orthorhombic FeCoPtAu5 (space group Pmm2) by HSE06 hybrid DFT -> DOS within ~0.2 eV of EF 0.352 states/eV per atom, spin polarization around the Fermi energy -36.32 %, highest spin moment of any atom 3.432 Bohr magnetons